Calculated properties

DFT (PBEsol) predicts that cubic Zr-Ni-Cu compound ZrNiCu₄ [No. 216] has a N(E) within ~0.4 eV of E_F of 0.498 states/eV per atom, a Hill shear modulus of 67.46 GPa, a Young's modulus (Voigt–Reuss–Hill average) of 178.7 GPa, an elastic stiffness constant C11 of 262.6 GPa, an elastic stiffness constant C12 of 123.6 GPa and an elastic stiffness constant C44 of 66.12 GPa.
Experiment gives GaN (F-43m) a band gap of 3.3 eV (cubic). r2SCAN meta-GGA gives β-GaN a theoretical electronic band gap of 2.12 eV.
DFT-LDA predicts that a sheet of YFeF6 [C2/m] (1 layer) has an ionisation energy of 8.53 eV.
DFT (PBEsol) gives tetragonal Y-Rh-Ga compound YRh₂Ga₂ [No. 129] a formation energy per atom of -0.80 eV per atom.
DFT (PBEsol) predicts that antimony incorporated on the tin sublattice (Sb_Sn) (site 3 of 6) in monoclinic Sn₆GeSi₅ [No. 6] (1 out of 12) has a ΔE_sub of 0.31 eV.
r2SCAN meta-GGA predicts that a (101) film of Ta-Au compound TaAu (film thickness ~12 Å, {111}-oriented with respect to the parent cubic axes, Zr in place of the outermost Ta) has a N(E) within ~0.2 eV of E_F of 0.703 states/eV per atom.
r2SCAN meta-GGA gives a (11-20) film of tantalum molybdenum carbide (TaMo₂C) (~8 Å thick, indexed on the ordered crystal's axes, outermost Mo replaced by Cr) (remark: doubtful: this method may have relaxed the cell to another structure than the given one) a N(E) within ~0.2 eV of E_F of 0.617 states/eV per atom, a spin polarization near the Fermi level of 22.44 % and a maximum local spin moment of 2.697 μ_B.
HSE06 hybrid DFT predicts that phosphorus incorporated on the sulfur sublattice (P_S) in rhombohedral titanium sulfide (Ti₂S₃) [No. 148] (1 out of 18) has a N(E) within ~0.4 eV of E_F of 0.362 states/eV per atom.
MACE-MPA-0 (machine-learned potential) predicts that PuS [Fm-3m] has a Hill shear modulus of 52.01 GPa, a Young's modulus (Voigt–Reuss–Hill average) of 128.3 GPa, an elastic stiffness constant C11 of 206.7 GPa, an elastic stiffness constant C12 of 17.23 GPa, an elastic stiffness constant C44 of 33.99 GPa and a Poisson's ratio from the Hill-averaged bulk and shear moduli of 0.234.
DFT (PBEsol) gives hexagonal Rh-Ni compound RhNi₃(0001) surface [No. 194] (8.2-Å-thick slab) a surface energy γ of 2.17 J/m^2.
rVV10 predicts that tetragonal zirconium tantalum germanide (Zr₂TaGe₂) [No. 127] has a theoretical electronic band gap of 0.00 eV.
HSE06 hybrid DFT gives a neutral zinc monovacancy (V_Zn) (next to 2 Rh and 8 Zn) in triclinic La-Rh-Zn compound LaRhZn₁₁ [No. 2] (supercell of 26 atoms) a N(E) within ~0.4 eV of E_F of 0.346 states/eV per atom.
HSE06 hybrid DFT gives orthorhombic La-Ag-Cu compound La₂AgCu(100) surface [No. 31] (7.0-Å-thick slab) a N(E) within ~0.2 eV of E_F of 0.775 states/eV per atom.
HSE06 hybrid DFT predicts that triclinic ordered Cs₀.₅Rb₀.₅Se₃ [No. 1] has a theoretical electronic band gap of 1.98 eV.
DFT-LDA predicts that phosphorus incorporated on the carbon sublattice (P_C) (site 1 of 6) in monoclinic ordered Ge₃.₅Si₁.₅C₃ [No. 8] (16.7% P substitution) has a N(E) within ~0.4 eV of E_F of 0.176 states/eV per atom.
r²SCAN-L gives tetragonal Al₄AgCu₃Pt₂Rh₂Ti₄ [No. 121] (remark: doubtful: it includes the strain energy of another functional's geometry) a formation energy per atom of -0.61 eV per atom.
DFT-LDA gives a sheet of hexagonal AlB₂N₃ [No. 193] (1-layer) an E_vac − E_CBM of 1.80 eV.
r²SCAN+rVV10 predicts that a neutral iron monovacancy (V_Fe) in trigonal strontium hafnium iron oxide (Sr₃HfFe₂O₉) [No. 164] (supercell of 45 atoms) has a theoretical occupied-unoccupied gap of 0.000 eV.
r2SCAN meta-GGA predicts that gallium incorporated on the aluminum sublattice (Ga_Al) in tetragonal Hf-Rh-Pt-Al compound HfRhPtAl [No. 119] (1 out of 8) has a lattice parameter a of 4.117 Å, a c-axis length of 7.428 Å, a ⟨d⟩ from the doped site to its 12 NNs of 2.825 Å and a ΔV_atom/V_atom of -0.018 %.
HSE06 hybrid DFT predicts that a neutral Au vacancy (site 1 of 4) in Pt2PdAu9 [P4/mmm] (24-atom cell) has a N(E) within ~0.4 eV of E_F of 0.290 states/eV per atom.
DFT (PBEsol) predicts that tetragonal Co-Pt-Zn compound CoPt₄Zn [No. 123] has a bulk modulus K of 249 GPa.
r²SCAN0 predicts that trigonal hafnium titanium platinum sulfide (HfTiPtS₆) [No. 156] has a theoretical largest gap near E_F of 1.711 eV and a theoretical occupied-unoccupied gap of 1.711 eV.
DFT (PBEsol) predicts that a neutral germanium monovacancy (V_Ge) (site 2 of 2) in monoclinic GeSiC₃ [No. 8] (supercell of 50 atoms) has a N(E) within ~0.4 eV of E_F of 0.139 states/eV per atom.
optB88-vdW predicts that a neutral Se interstitial in Sc6PtSe2 [P-62m] (27-atom cell) has a N(E) within ~0.4 eV of E_F of 0.887 states/eV per atom.